Computed values

PET-OMAD-S (machine-learned potential) predicts that a neutral Al vacancy in AlSc2Y (P4/mmm) (32-atom supercell, referenced to the pure elements) has a formation energy of 2.82 eV.

LDA gives a neutral K vacancy in CsK2Au3Sb2 (R-3m) (32-atom cell, from the pure elements) (remark: doubtful: it includes the strain energy of another functional's geometry) a formation energy of 2.07 eV.

TM gives a neutral Mg-on-Sn antisite in Mg4Ag3Sn (R-3m) (32-atom cell, from the pure elements) (remark: doubtful: it includes the strain energy of another functional's geometry) a formation energy of 0.52 eV.

r2SCAN+SOC gives a neutral Ta vacancy in TaRu3 (P63/mmc) (24-atom cell, Ru-rich) a formation energy of 3.02 eV.

r2SCAN+D3(BJ) gives a neutral N vacancy (next to 1 In, 4 Sc and 1 Y) in YSc2InN4 (C2/m) (32-atom cell, from the pure elements) a formation energy of 3.50 eV.

r2SCAN gives a neutral P antisite on the Mo site in MoVP2 (P-3m1) (36-atom supercell, referenced to the pure elements) a formation energy of 3.81 eV.

HSE06 gives a neutral Si vacancy in Ga2BaSi2 (Cmcm) (30-atom supercell, referenced to the pure elements) (remark: doubtful: it includes the strain energy of another functional's geometry) a formation energy of 1.54 eV.

PBEsol gives a neutral Cu vacancy in Al2CuNiCo (P3m1) (30-atom supercell, referenced to the pure elements) a formation energy of 1.87 eV.

PBEsol gives a neutral In antisite on the Na site (site 1 of 2) in InYNa2I6 (R3) (30-atom supercell, referenced to the pure elements) a formation energy of 1.81 eV.

HSE06 gives a neutral Sr vacancy (14-fold site) in Zn2CaSr3 (P4/mmm) (24-atom supercell, referenced to the pure elements) (remark: doubtful: it includes the strain energy of another functional's geometry) a formation energy of 2.00 eV.

r2SCAN+rVV10 gives a neutral Hf-on-Mg antisite in MgHf2O5 (Cmc21) (32-atom cell, from the pure elements) a formation energy of 2.05 eV.

LDA predicts that a neutral Ar interstitial in Na2ZrF6 (P-31m) (27-atom cell, from the pure elements) (remark: doubtful: it includes the strain energy of another functional's geometry) has a formation energy of 1.22 eV.

SCAN+rVV10 predicts that a neutral Al antisite on the In site (site 2 of 3) in Al3Ga2In3As8 (Cm) (48-atom supercell, referenced to the pure elements) (remark: doubtful: it includes the strain energy of another functional's geometry) has a formation energy of -0.67 eV.

r2SCAN predicts that a neutral Ge vacancy (site 1 of 3) in Pd2Ni12Ge7 (P-6) (42-atom cell, from the pure elements) has a formation energy of 2.56 eV.

r2SCAN+D3(BJ) predicts that a neutral S vacancy in Hf2SSe3 (P3m1) (24-atom supercell, referenced to the pure elements) has a formation energy of 4.76 eV.

HSE06 gives a neutral P-on-Mg antisite in MgAgP (F-43m) (24-atom cell, from the pure elements) (remark: doubtful: it includes the strain energy of another functional's geometry) a formation energy of 4.01 eV.

PBEsol predicts that a neutral Mg vacancy (site 2 of 2) in InAgMg2S4 (Cm) (32-atom supercell, referenced to the pure elements) has a formation energy of 4.72 eV.

PET-MAD-S 1.6 (machine-learned potential) gives a neutral Cu interstitial in LaInPo2 (Amm2) (24-atom cell, from the pure elements) a formation energy of 0.83 eV.

PBEsol gives a neutral Ru vacancy in RuMoNb2 (P4/mmm) (32-atom supercell, referenced to the pure elements) a formation energy of 2.73 eV.

AM05 gives a neutral Ga vacancy (next to 4 P) in Ga4NP2As (Pmm2) (32-atom supercell, referenced to the pure elements) (remark: doubtful: it includes the strain energy of another functional's geometry) a formation energy of 3.82 eV.

PBEsol predicts that a neutral Hf vacancy in Co4VHf (F-43m) (24-atom supercell, referenced to the pure elements) has a formation energy of 3.45 eV.

r2SCAN+SOC predicts that a neutral S vacancy (site 1 of 3) in Zn2Cd2S3Te (Pm) (32-atom supercell, referenced to the pure elements) (remark: doubtful: it includes the strain energy of another functional's geometry) has a formation energy of 3.48 eV.

BEEF-vdW gives a neutral Ni vacancy (site 1 of 4) in Ni8YLa3 (Cm) (36-atom supercell, referenced to the pure elements) (remark: doubtful: it includes the strain energy of another functional's geometry) a formation energy of 1.77 eV.

PET-OMat-S (machine-learned potential) gives a neutral Al self-interstitial in AlCuCa (I4/mmm) (30-atom supercell, referenced to the pure elements) a formation energy of 0.55 eV.